First-principles data

compound, space group, case, method, remark, result
BeZnO2, I-42d, -, r2SCAN meta-GGA, -, unit cell dimension a 4.264 angstrom; length of lattice vector c 7.932 angstrom; mass per unit volume 4.901 g/cm^3; avg. NN distance rNN 1.739 angstrom
rhombohedral intermetallic Nb2V3Fe, R-3m, "under biaxial strain of +3% in the (0001) plane, other dimensions fixed", r2SCAN meta-GGA, without LO-TO splitting, ω_max(Γ) 371 1/cm